## InGaZnO4 in a low-density amorphous state at 4.75 g/cm³, H atom (of a hydroxyl; nearest O at 0.979 and 1.98 Å; its O has In at 2.12 Å (which has 5 O), In at 2.40 Å (5 O)) at interstitial H (charge +1; as a hydroxyl; nearest metals In at 2.6 Å, In at 2.6 Å, In at 3.0 Å, Ga at 3.0 Å and Zn at 3.3 Å)
LAK on r2SCAN geometries results
remark: such values missed their lab check, which had only other elements; a learned potential made the glass
²H QCC (C_Q): 0.255 MHz
η_Q: 0.05